{"formula": "Be-doped InP (5×10¹³ cm⁻³) under +0.6% strain", "xc": "VASP (r2SCAN)", "binding energy Eb [meV]": 34.0, "RMS radius [nm]": 2.92, "carrier freeze-out temperature [K]": 47.4}